Computed values

Crystal  Space group  Method  Formation energy [eV per atom]
La3AsTe6  Cmc21  r2SCAN+rVV10  -1.32
RhCuAl2  P4/mmm  DFT (r2SCAN)  -0.69